Calculations on HfPd2Se6 in C2/m (on the lattice of PtPd2Se6) with r2SCAN+rVV10 yield a mean distance to the nearest neighbour of 2.542 Å and a mean distance from the Hf site to its 6 nearest neighbours of 2.597 Å. With DFT-r2SCAN, we obtain for Zn6Co3Ta2Hf in Cmm2, orthorhombic (lattice parameters set to HfTa2Rh3Zn6 values) a mean distance to the nearest neighbour of 2.583 Å and a mean distance from the Co site to its 13 nearest neighbours of 2.766 Å. Calculations on BaLaAlO4 in I4mm (on the lattice of BaLaFeO4) with DFT-r2SCAN yield a mean distance to the nearest neighbour of 2.128 Å and a mean distance from the Al site to its 5 nearest neighbours of 1.935 Å. Calculations on Ti2FeSi2 in Immm, orthorhombic ([001], [010] shear strain component = +1.5%) with DFT-r2SCAN yield a mean distance to the nearest neighbour of 2.375 Å, a shortest distance from Si to its first shell of neighbours of 2.234 Å and a longest distance from Si to its first shell of neighbours of 2.676 Å.